Computed values

Formula; Space group; Case; Functional; Remark; Result; expt.
LiAlBr4; Cmmm; -; PW91; -; theoretical band gap 2.49 eV; -
ordered Sc0.75In0.25N; P4/mmm; (110) slab, 11.4 Å thin film; DFT-LDA; -; VBM depth below vacuum 4.12 eV; -
gallium(III) arsenide; -; (110) slab, 4.1 Å thin film; GGA-PBE; -; theoretical band gap 1.49 eV; bulk GaAs (cubic, F-43m): band gap = 1.42 eV (direct)
ordered Mg0.25Zn0.75S0.75Se0.25; Cm; (010) slab, 3.9 Å thin film; TPSS; -; E_vac − E_CBM 2.94 eV; -
germanium monoselenide; -; Al_Ge in a sheet, with 12.5% aluminum; HSE06 hybrid DFT; doubtful; "net μ_spin per cell 0.000 μB; max. atomic spin moment ms 0.000 μB"; -
tungstenite (tungsten disulphide); P63/mmc; -; rev-vdW-DF2; -; "lattice parameter a 3.172 Å; cell length c 12.40 Å; ρ 7.620 g/cm³; mean nearest-neighbour (NN) spacing 2.417 Å; average spacing between adjacent layers 6.203 Å"; a = 3.155, c = 12.35 Å (hexagonal), density = 7.5 g/cm³ (tungstenite, hexagonal, 283 K)
wurtzite aluminium phosphide; P63mc; -; GFN1-xTB (tight binding); -; V/N 21.5 Å^3/atom; -
bismuth selenoiodide; Pnma; (010) slab, 4.2 Å thin film; HSEsol; -; VBM depth below vacuum 6.61 eV; "BiSeI (Pnma): ionisation energy = 6.3 eV (approximate; BiOI contamination observed on sample surface)"
TaAsP; C2/m; -; GGA-PBEsol; -; minimum nearest-neighbour distance 2.388 Å; -
ordered CdS0.4Se0.2Te0.4; R3m; -; GGA-PBEsol; without LO-TO splitting; highest phonon wavenumber at q = 0 (without LO–TO splitting) 278 cm⁻¹; -
ordered In0.5Al0.5N; P3m1; (11-20) slab, 9.8 Å thin film; PBE0@PBE; -; VBM depth below vacuum 6.40 eV; -
In3Al3SbP3As2; Cm; -; MACE-MPA-0+D3(BJ) (machine-learned potential); -; compression modulus 73 GPa; -
alpha-stannous oxide; -; atomically thin sheet, 2 layers thick; DFT-LDA; -; E_vac − E_CBM 3.72 eV; SnO (P4/nmm): electron affinity = 3.8 eV (printed film about 4 nm thick, UPS)
SnGe2Si3N8; Pm; neutral Si vacancy (site 3 of 3), 28-atom cell; PBE+D3(BJ); -; "net μ_spin per cell 4 μB; max. atomic spin moment ms 0.981 μB"; -
ordered Cd0.25Mg0.75O; Amm2; -; MACE-MPA-0+D3(BJ) (machine-learned potential); -; ΘD (elastic) 388.5 K; -
AgFeAs; P4/nmm; (001) surface, 18.3 Å film; GGA-PBE; doubtful; "mean nearest-neighbour (NN) spacing 2.472 Å; extent of the slab's atomic coordinates along the surface normal 16.18 Å; minimum nearest-neighbour distance 2.354 Å"; -
In8TeSSe6; Cm; neutral Se vacancy (site 2 of 6), 32-atom cell, from the pure elements; DFT-LDA; doubtful: it includes the strain energy of another functional's geometry; energy of formation 2.59 eV; -
zinc-blende CuCl; F-43m; (110) surface, 9.4 Å film; GGA-PBEsol; -; VBM depth below vacuum 5.28 eV; -
AlB2-type yttrium diboride; -; C_B, 1 out of 16; GGA-PBEsol; -; density of electronic states g(E) within roughly 0.4 eV on either side of the Fermi level 0.317 states/eV per atom; -
Ta2CrSi6; C222; (001) slab, 6.5 Å thin film; r2SCAN+rVV10; doubtful; density of electronic states g(E) within roughly 0.2 eV on either side of the Fermi level 0.838 states/eV per atom; -
Al3PAs2; I-4m2; neutral Al interstitial, 30-atom cell, from the pure elements; GGA-PBEsol; doubtful: it includes the strain energy of another functional's geometry; energy of formation 3.39 eV; -
ordered In0.5Ga0.5P0.5As0.5; P3m1; (11-20) slab, 6.1 Å thin film; GGA-PBEsol; -; E_surf 0.55 J m-2; -
Zr2VN3; P-3m1; -; PET-OMat-S (machine-learned potential); -; "polycrystalline shear modulus in the Voigt-Reuss-Hill approximation 125.3 GPa; E_VRH 319.2 GPa; elastic stiffness constant C11 378.5 GPa; elastic stiffness constant C12 143.6 GPa; elastic stiffness constant C13 174.3 GPa; elastic stiffness constant C33 380.4 GPa"; -
ordered W0.5Mo0.5Si2; Pmmn; (010) slab, 7.9 Å thin film; PET-OMat-S (machine-learned potential); -; E_surf 2.19 J m-2; -